Calculated properties

formula	space group	case	functional	remark	site spin magnetisation (Voronoi-cell integration) [electrons]	PAW-sphere s spin population of the atom [electrons]	p-orbital spin population in the atom's PAW sphere [electrons]	Nd↑ − Nd↓ in the atom's PAW sphere [electrons]	Nf↑ − Nf↓ in the atom's PAW sphere [electrons]
monoclinic HfO₂	P2₁/c	nearest-neighbor Sn_Hf–W_Hf pair, charge -1, spin 1/2, about C1 symmetry, nucleus: Sn with 6 O at 2.06 to 2.39 Å, part of the defect, 3.43 Å from the atom with the most spin	HSE	this charge is never the stable one; may be spin-contaminated	-0.384	-0.484	-0.043	0.003	-0.002